Computed values

- GaN, Ga interstitial, net spin 0 μB at charge +3 and 1 μB at charge +2: HISS (remark: from an extrapolated curve; such barriers missed their lab check, and real ones can be far lower) Eb,n (classical, CC diagram, q = +3 before capture) 0.17 eV
- beta-Ga2O3 (C2/m), Cu on Ga's site, on the Ga site with 6 O neighbours at a mean 2.00 Å, net spin 2 μB at charge 0 and 1 μB at charge -1: r2SCAN meta-GGA (remark: the host also self-traps holes; from an extrapolated curve; such barriers missed their lab check, and real ones can be far lower) classical h⁺ capture barrier (CCD curve crossing, q_initial = -1) 0.34 eV